DFT results

According to LDA, Ge3Si3N8 in #44 has a formation energy from the elements of -0.98 eV per atom.

According to PBEsol, a (11-20) slab of NaTlF2 in #166 (film 7.0 angstroms in thickness) has an E_vac − E_CBM of 2.25 eV.